Simulation summary

Q: What does rev-vdW-DF2 give for SiH2Cl2 adsorbed on Rh(100) (remark: some starts fell apart, so it may be short-lived)?
A: The zero-point energy change on adsorption is -0.01 eV, the net Bader charge on the adsorbate is 0.04 e, the work function change on adsorption (one adsorbate per 1.16 nm²) is -0.81 eV and the highest harmonic wavenumber of the adsorbate is 2193 cm-1.

Q: What does harmonic transition-state theory on optB88-vdW//rev-vdW-DF2 give for the reaction Si2H6* → 2 SiH3* on Ru(10-15) precovered with 2.4 Me-amd per nm² (1.69 nm² cell, Me-amd: N,N'-dimethylacetamidinate) (remark: the same calculation in rev-vdW-DF2 missed its lab check on clean surfaces' barriers; an adsorbate has partly split; an adsorbed state may be short-lived; it may split as it lands; the barrier may be far too high, as the path may not begin at the reactant's lowest pose; only an estimate, as no saddle converged)?
A: The log10 of the forward rate constant in s⁻¹ (200 °C) is 6.5, the log10 of the forward rate constant in s⁻¹ (300 °C) is 7.6 and the log10 of the forward rate constant in s⁻¹ (400 °C) is 8.4.

Task: estimate the r2SCAN result for a Zn atom (bonded to 4 O; 3.92 Å from the defect) at interstitial H (charge -1; as a hydroxyl; nearest metals Ga at 2.3 Å, Ga at 2.5 Å, Ga at 2.5 Å, Ga at 2.9 Å and In at 3.3 Å) in amorphous In-Ga-Zn oxide (In:Ga:Zn = 1:4:1) (remark: such values missed their lab check; a learned potential made the glass; metals trap two of the electrons, and in HSE06 such forms are almost never as stable as charge +1; includes a lasting rearrangement of the glass).
Answer: quadrupole coupling C_Q of ⁶⁷Zn -14.8 MHz and field-gradient asymmetry η 0.56

Q: What does binary-encounter-Bethe (BEB) theory on Hartree-Fock orbitals with an ωB97M-V threshold give for gaseous GaH(NMe2) (name: (dimethylamido)hydridogallium) (remark: this method missed its lab check)?
A: The peak total electron-impact ionization cross section is 11.3 Å².